First-principles data

formula & symmetry & method & compression modulus [GPa] \\
\hline
Sc6InN7 & C2/m & SevenNet-0 (machine-learned potential) & 189 \\
HfW$_{2}$Mo$_{3}$N$_{6}$ & P$\bar{3}$m1, no. 164 & PET-OMAD-S (machine-learned potential) & 335 \\